We ran a mean-field microkinetic model on rev-vdW-DF2 (worse than guessing on published processes) on thermal ALD of Ru on Ru(10-11) from Ru(cymene)(chd), then O2 (doses: 10 Pa for 2 s then 100 Pa for 10 s, with 5 s purges, chd: 1,3-cyclohexadiene, cymene: p-cymene) (remark: this model missed its lab check; the model has no sink for the precursor's carbon, so any that stays limits growth; saturation is unsure, as dense layers rebuild the surface; rests on which adsorbates are assumed to crowd each other; the precursor may go on decomposing, so the real window may end far lower; the film may be impure) and found that its lower limit of the ALD temperature window (scanned from 50 to 400 °C) is 250 °C.